Computed values

orthorhombic Y2CuGaGe2 (Pmm2) by r2SCAN -> ΔEf -0.78 eV per atom
chalcopyrite cadmium silicon diphosphide by optB86b-vdW -> ΔEf -0.20 eV per atom; vs experiment: formation enthalpy = -108.8 kJ/mol
orthorhombic Ir2HfSi (Cmcm) by r2SCAN -> ΔEf -1.00 eV per atom
tetragonal Ce2Tc (I4/mmm) by r2SCAN -> ΔEf -0.12 eV per atom
triclinic dipotassium dimolybdate (P-1) by r2SCAN -> ΔEf -2.25 eV per atom
rhombohedral AuScO2 (R-3m) by HSE06 -> ΔEf -2.32 eV per atom
monoclinic ordered Hf0.5Ti2.5C2 (C2/m) by r2SCAN -> ΔEf -0.82 eV per atom
B2 AgCd by r2SCAN -> ΔEf -0.07 eV per atom; vs experiment: formation enthalpy = -10.9 kJ/mol (298 K)
GaAlSbAs (R3m) by r2SCAN+rVV10 -> ΔEf -0.30 eV per atom
trigonal Ge2Sb2Se5 (P-3m1) by r2SCAN+rVV10 -> ΔEf -0.23 eV per atom
tetragonal ZrTa4N (I4/mmm) by r2SCAN -> ΔEf -0.64 eV per atom
orthorhombic Ba4CaCu2O6(CO3) (Cmm2) by r2SCAN+U+rVV10 -> ΔEf -2.37 eV per atom
cubic Sc3AlO6 (Ia-3) by HSE06 -> ΔEf -3.53 eV per atom
orthorhombic dihafnium nitride (Pnnm), without spin polarization by r2SCAN -> ΔEf -1.38 eV per atom
orthorhombic MgAg5 (Cmmm) by revTPSS -> ΔEf -0.10 eV per atom
CaMoN3 (C2/m) by HSE06 -> ΔEf -0.56 eV per atom
orthorhombic HfTaAs (Pnma) by r2SCAN -> ΔEf -0.80 eV per atom
rhombohedral potassium fluoroboratoberyllate (R32) by r2SCAN+rVV10 -> ΔEf -3.07 eV per atom
cubic ZnMnCr4S8 (F-43m) by r2SCAN -> ΔEf -1.09 eV per atom
orthorhombic Ba6Ag2Zn (Fmmm) by r2SCAN -> ΔEf -0.16 eV per atom
BaCu(CO3)F2 (Pbcm) by r2SCAN+U+rVV10 -> ΔEf -2.40 eV per atom
Ti2Ta3Mo4 (I4/mmm) by r2SCAN -> ΔEf -0.10 eV per atom
Ca3GeN (Pm-3m) by r2SCAN -> ΔEf -0.87 eV per atom
tetragonal NaMg4Sn2 (P4_2/mnm) by r2SCAN -> ΔEf -0.18 eV per atom